interstitial-type H defect near the boundary of non-crystalline La2O3 on non-crystalline HfO2 (1.2 Å into the amorphous La2O3 from interface 1, bonded to 1 O at charge +1, bonded to 3 La at charge -1) was studied in DFT-HSE06 (remark: one site in one model; shallow levels aren't counted; includes a wider rearrangement of the stack), where its stable charge with the Fermi level at the VBM of amorphous La2O3 equals 1 e and its stable charge with the Fermi level at the CBM of amorphous La2O3 equals -1 e.
Within DFT-HSE06, missing O atom with F added, near the boundary of amorphous La2O3 on amorphous SiO2 (3.1 Å into the amorphous La2O3 from interface 1) (remark: one site in one model; shallow levels aren't counted) is found to have a stable charge with the Fermi level at the VBM of amorphous La2O3 of 1 e and a stable charge with the Fermi level at the CBM of amorphous La2O3 of -1 e.